First-principles data

Crystal & Space group & Case & Theory & Remark & Result \\
\hline
rutile GeO2 & P42/mnm & Mg on Ge's site & DFT-r2SCAN & - & shortest Mg–O separation, defect charge -1 1.93 Å; off-center distance of the Mg dopant, charge state -1 0.06 Å; shortest Mg–O separation, defect charge -2 1.97 Å; off-center distance of the Mg dopant, charge state -2 0.00 Å \\
HfO$_2$ (hafnium oxide) & Pca2$_1$ & magnesium in an interstitial position & DFT-r2SCAN & this charge state isn't settled & shortest Mg–O separation, defect charge -2 1.93 Å \\
alpha-TeO2 & P41212 & Mg on Te's site & DD-RSH-CAM & - & shortest Mg–O separation, defect charge 0 1.93 Å; off-center distance of the Mg dopant, charge state 0 0.29 Å; shortest Mg–O separation, defect charge -2 1.91 Å; off-center distance of the Mg dopant, charge state -2 0.24 Å \\
cubic yttrium oxide & - & magnesium substituting for yttrium, 24d Wyckoff site with 6 oxygen neighbors, average site–O distance 2.28 Å & DD-RSH-CAM & - & shortest Mg–O separation, defect charge +3 2.01 Å; off-center distance of the Mg dopant, charge state +3 0.48 Å; shortest Mg–O separation, defect charge +2 2.01 Å; off-center distance of the Mg dopant, charge state +2 0.53 Å; shortest Mg–O separation, defect charge +1 2.11 Å; off-center distance of the Mg dopant, charge state +1 0.25 Å \\
WO$_3$ (tungsten trioxide) & P2$_1$/c & magnesium substituting for tungsten & DFT-r2SCAN & this charge state isn't settled & shortest Mg–O separation, defect charge -4 1.98 Å; off-center distance of the Mg dopant, charge state -4 0.09 Å \\
sinoite (disilicon dinitride oxide) & - & magnesium substituting for silicon & DD-RSH-CAM & this charge state isn't settled & shortest Mg–O separation, defect charge -1 1.80 Å; off-center distance of the Mg dopant, charge state -1 0.27 Å; shortest Mg–O separation, defect charge -2 1.82 Å; off-center distance of the Mg dopant, charge state -2 0.15 Å \\
HfZrO4 & P21 & interstitial Mg, an ordered alloy & DFT-r2SCAN & - & shortest Mg–O separation, defect charge +1 1.90 Å; shortest Mg–O separation, defect charge 0 1.88 Å \\
ferroelectric LiTaO3 & R3c & interstitial Mg & DFT-HSE06 & the guest may have taken a host atom's site & shortest Mg–O separation, defect charge +2 2.02 Å; shortest Mg–O separation, defect charge +1 2.02 Å \\